Calculated properties

- Al3BAs4 (space group P3m1), C substituting for As (site 4 of 4), 1 in 16: PBE+D3 (remark: doubtful: it includes the strain energy of another functional's geometry) ΔE_sub 0.97 eV